trigonal MoReP2 in No. 164, constrained to the MoHfP2 lattice by PBE+SOC => density of states within about 0.2 eV of the Fermi energy 0.710 states/eV per atom
monoclinic AgIn4AuSn4 in No. 5 by DFT (PBE) => density of states within about 0.2 eV of the Fermi energy 0.473 states/eV per atom
cubic AgSb3 in No. 221 by DFT (PBE) => density of states within about 0.2 eV of the Fermi energy 0.619 states/eV per atom, stiffness matrix element C11 47.99 GPa, stiffness matrix element C12 64.50 GPa, stiffness matrix element C44 -1.77 GPa
trigonal CuGeSb2S5 in No. 156, (0001) plane strained biaxially by -0.5% by DFT-LDA => density of states within about 0.2 eV of the Fermi energy 0.430 states/eV per atom, energy difference ΔE with respect to the unstrained lattice 0.356 meV per atom, mean biaxial stress (tension positive) -0.602 GPa
PtPdTe2Se2 in Pm by DFT (PBE) => density of states within about 0.2 eV of the Fermi energy 0.419 states/eV per atom
cubic Fe3Sn in No. 221 by revTPSS => density of states within about 0.2 eV of the Fermi energy 0.690 states/eV per atom, average Fermi velocity 3.349 10⁵ m/s, spin polarisation near the Fermi level -12.84 %, largest atomic spin magnetic moment 2.375 Bohr magnetons; vs observed: Fe3Sn (D0_19, P63/mmc): ordered moment = 2.27 μB (for Fe, 77 K)
yuanjiangite (AuSn), +1% strain applied along the [11-20] axis by r2SCAN meta-GGA => density of states within about 0.2 eV of the Fermi energy 0.313 states/eV per atom, average Fermi velocity 11.81 10⁵ m/s, energy difference ΔE with respect to the unstrained lattice 0.055 meV per atom, uniaxial tensile stress (negative in compression) 0.256 GPa
hexagonal Ga2NP in No. 187 by DFT-LDA (remark: doubtful) => density of states within about 0.2 eV of the Fermi energy 0.048 states/eV per atom
trigonal AuCoAs2 in No. 164, (10-10) plane strained biaxially by +1.5% by DFT (PBE) => density of states within about 0.2 eV of the Fermi energy 0.744 states/eV per atom, average Fermi velocity 3.813 10⁵ m/s, energy difference ΔE with respect to the unstrained lattice 3.155 meV per atom, mean biaxial stress (tension positive) 1.886 GPa
rhombohedral Mo2N in No. 166, +1.12% shear, axes [0001] and [1-100] by RPBE => density of states within about 0.2 eV of the Fermi energy 0.564 states/eV per atom, average Fermi velocity 4.113 10⁵ m/s
tetragonal Ti2CoCu in No. 123, +4.5% shear, axes [100] and [001] by BLYP => density of states within about 0.2 eV of the Fermi energy 1.293 states/eV per atom, spin polarisation near the Fermi level -1.51 %
WHfSe2Te2 in P-6m2 by r2SCAN meta-GGA => density of states within about 0.2 eV of the Fermi energy 0.603 states/eV per atom